First-principles data

With DFT-PBE, we obtain for tin-site bismuth in half-Heusler ScAuSn (F-43m) (1 in 8) (remark: doubtful: it includes the strain energy of another functional's geometry) a substitution energy of 0.84 eV. With DFT-PBE, we obtain for the (001) surface plane of θ-alumina (C2/m) (11.0 Å film) an ionization potential of 6.56 eV. With PET-OMAD-S (machine-learned potential), we obtain for titanium-site zirconium in monoclinic HfTiGa2As2 (C2) (1 in 6) a substitution energy of -0.50 eV. With DFT-PBE, we obtain for the (001) surface of Ir2Al9 (P21/c) (4.4 Å film) a work function of 4.41 eV.